First-principles data

Formula  Space group  Case  Functional  Remark  Result  experimental value
rhombohedral Hf₃TiS₈  No. 166  2D form, number of layers: 2  HSE06+D3  -  energy of cleavage 0.25 J/m^2  -
MnRh2In  P4/mmm  neutral Rh-on-In antisite, under -1% of biaxial strain in the (001) plane, 32-atom cell  GGA-PBEsol  -  average nearest-neighbor outward relaxation at the defect site -0.024 Å; displacement d_max of the most displaced host atom 0.107 Å  -
Sr2PtNiO6  R-3  (11-20) surface, 11.1 Å film  LDA  doubtful: it includes the strain energy of another functional's geometry  γ_surf 1.46 J/m^2  -
monoclinic Sr₃Cu₉Al₂  No. 12  -  HSE  -  electronic density of states near the Fermi level (within about 0.4 eV) 0.371 states/eV per atom  -
orthorhombic CrPt₅  No. 65  -  r²SCAN  -  total magnetic moment per atom 0.56 μ_B/atom  -
rhombohedral Cd₄ZnS₄Se  No. 160  (112̄0) surface, film 8.2 angstroms in thickness  HSE  -  IP 6.55 eV  -
bct tin  No. 139  (101) surface, film 10.3 angstroms in thickness  WC  -  work function 4.22 eV  Sn (γ, hexagonal): work function = 4.28 eV (above about 200 C transition, photoelectric)
rhombohedral MgSc₂MoO₆  No. 146  neutral interstitial scandium, 40 atoms/cell  TM  doubtful  computed max. energy gap near EF 0.454 eV  -